First-principles data

hexagonal osmium monoboride; DFT-r2SCAN; shear modulus: 233 GPa; Young's modulus: 579 GPa
As2Se2SiZn3 in P-4m2; r²SCAN+rVV10; shear modulus: 37 GPa; Young's modulus: 96 GPa
Ti6Sn7O26 in C2/c; DFT-r2SCAN; shear modulus: 90 GPa; Young's modulus: 235 GPa
Ni2In-type AlZr2; DFT-PBEsol; shear modulus: 57 GPa; Young's modulus: 146 GPa
AgInMg2S4 in Cm; DFT-r2SCAN; shear modulus: 17 GPa; Young's modulus: 47 GPa
ordered Hf0.5Ti0.5O2 in P2_1/c; DFT-r2SCAN; shear modulus: 98 GPa; Young's modulus: 253 GPa
CdO8Sn2Te in C2/c; DFT-r2SCAN; shear modulus: 70 GPa; Young's modulus: 185 GPa
BBeGaO4 in R3; DFT-r2SCAN; shear modulus: 96 GPa; Young's modulus: 248 GPa
TbZnSn in P63/mmc; DFT-r2SCAN; shear modulus: 50 GPa; Young's modulus: 122 GPa
AuInSb8Zn2 in P2_1; DFT-r2SCAN; shear modulus: 21 GPa; Young's modulus: 55 GPa
4H-barium ruthenium trioxide in P6_3/mmc; DFT-r2SCAN; shear modulus: 61 GPa; Young's modulus: 155 GPa
Ca3SiTa2 in P4/nmm; DFT-r2SCAN; shear modulus: 28 GPa; Young's modulus: 72 GPa
ordered Mg0.5Zn0.5S in P-4m2; r²SCAN+rVV10; shear modulus: 26 GPa; Young's modulus: 69 GPa
Ga2Mo2Nb3Ru2 in I4/mmm; DFT-PBEsol; shear modulus: 84 GPa; Young's modulus: 224 GPa
rhombohedral GeSe in R3m; r²SCAN+rVV10; shear modulus: 27 GPa; Young's modulus: 67 GPa
GaMnSm in Pnma; DFT-r2SCAN; shear modulus: 48 GPa; Young's modulus: 116 GPa